Computed values

DFT-PBEsol gives Mg4In3(0001) (P6_3/m) (13.2 Å film) a surface energy σ of 0.5 J/m². DFT-PBEsol predicts that Nb4O5(001) (P4_2/nmc) (9.6 Å film) has a surface energy σ of 2.1 J/m². DFT-PBEsol gives the (11-20) surface of TaSn2 (P6222) (6.2 Å film) a surface energy σ of 1.3 J/m². DFT-r2SCAN predicts that AgBi2F8(110) (C2/m) (3.5 Å film) has a surface energy σ of 0.3 J/m².